{"formula": "TaRu2Ge", "case": "(100) film, about 8 Å thick (on the ordered crystal's own axes), with Cu for the outermost Ru", "xc": "DFT (LDA)", "density of states within about 0.2 eV of the Fermi level [states/eV per atom]": 0.679}
{"formula": "Al6 Cu1 Rh5(001) surface", "sg": "Immm, orthorhombic", "case": "19.1 Å thick", "xc": "DFT-r2SCAN", "density of states within about 0.2 eV of the Fermi level [states/eV per atom]": 0.323}
{"formula": "Ca2 Ru1 Zn6(0001) surface", "sg": "P-3m1, trigonal", "case": "11.6 Å thick", "xc": "r2SCAN+SOC", "density of states within about 0.2 eV of the Fermi level [states/eV per atom]": 0.471}
{"formula": "Co2NiSi3", "case": "(11-20) film, about 8 Å thick ({110} on the underlying cubic axes), with Pd for the outermost Co", "xc": "DFT-HSE06", "density of states within about 0.2 eV of the Fermi level [states/eV per atom]": 0.220}
{"formula": "Au1 Y2 Zn1(110) surface", "sg": "Fm-3m, cubic", "case": "10.0 Å thick", "xc": "DFT-HSE06", "density of states within about 0.2 eV of the Fermi level [states/eV per atom]": 0.423}
{"formula": "ScV4Ru5", "sg": "P4/mmm", "case": "(110) surface, 8.5 Å film", "xc": "DFT-r2SCAN", "density of states within about 0.2 eV of the Fermi level [states/eV per atom]": 0.777}
{"formula": "HfZrC", "sg": "P3m1", "case": "(11-20) surface, 6.5 Å film", "xc": "r2SCAN+SOC", "density of states within about 0.2 eV of the Fermi level [states/eV per atom]": 0.956}
{"formula": "Cu5 Mg4 Zn1(110) surface", "sg": "P4/mmm, tetragonal", "case": "4.4 Å thick", "xc": "DFT-PBEsol", "remark": "doubtful", "density of states within about 0.2 eV of the Fermi level [states/eV per atom]": 0.436}
{"formula": "Cu1 Ga4 Ir2 Sr1", "sg": "R-3m, rhombohedral", "xc": "vdW-DF-cx", "density of states within about 0.2 eV of the Fermi level [states/eV per atom]": 0.452}
{"formula": "Re4 Si2 Y1(001) surface", "sg": "P4_2/mnm, tetragonal", "case": "4.1 Å thick", "xc": "DFT-HSE06", "density of states within about 0.2 eV of the Fermi level [states/eV per atom]": 0.573}
{"formula": "half-Heusler MgPdSb", "sg": "F-43m", "case": "(110) surface, 15.5 Å film", "xc": "rMGGAC", "remark": "doubtful", "density of states within about 0.2 eV of the Fermi level [states/eV per atom]": 0.408}
{"formula": "C1 N3 Nb2 Ti2(110) surface", "sg": "P4/mmm, tetragonal", "case": "10.8 Å thick", "xc": "DFT (LDA)", "density of states within about 0.2 eV of the Fermi level [states/eV per atom]": 0.414}